DFT results

Task: estimate the r²SCAN+rVV10 result for Sr4SBr6 (space group P42/nmc).
Answer: ΔE(VB1–VB2) 0.00 eV

Q: What does r²SCAN+rVV10 give for PdSiSeS2 (space group C2/m)?
A: The ΔE(VB1–VB2) is 0.11 eV.

Q: What does r²SCAN+rVV10 give for FrAgThS3 (space group Cmcm)?
A: The ΔE(VB1–VB2) is 0.00 eV.

Task: estimate the r²SCAN+rVV10 result for C3H8NO5P (space group P21/c).
Answer: ΔE(VB1–VB2) 0.00 eV

Q: What does r²SCAN give for RbCO3 (space group C2/c)?
A: The ΔE(VB1–VB2) is 0.00 eV.

Task: estimate the r²SCAN+rVV10 result for Ga2TeSe2 (space group I41md).
Answer: ΔE(VB1–VB2) 0.00 eV

Task: estimate the r²SCAN result for LaThTaN4 (space group I4mm).
Answer: ΔE(VB1–VB2) 0.41 eV

Task: estimate the r²SCAN+rVV10 result for C8H10N4 (space group P21/c).
Answer: ΔE(VB1–VB2) 0.00 eV